Simulation summary

1. CoPt₂Ni₃(112̄0) surface (space group P3m1, No. 156), 5.3 Å slab: PBEsol net magnetic moment μ 0.78 μ_B/atom
2. Sc₄Ru₂NiGa (space group R3̄m, No. 166), Y atom occupying a Sc lattice site (next to 3 Ga, 1 Ni, 4 Ru and 6 Sc), 1-in-16 replacement: r2SCAN DOS within ~0.4 eV of E_F 0.501 states/eV per atom
3. Ta₂TeSe₂ (space group Pm, No. 6): PET-OMat-S (machine-learned potential) (remark: doubtful: the cells may differ in a second way, such as a distortion that only some of them made, so their differences needn't come from the stated change) E_mix (ref. Ta₂Se₃ and Ta₂Te₃, both P21/m) 15.03 meV atom⁻¹
4. Mg₄IrCu (space group P4/mmm, No. 123), neutral C in an interstitial position, 24-atom cell, chemical potentials of the pure elements: optPBE-vdW formation energy 1.71 eV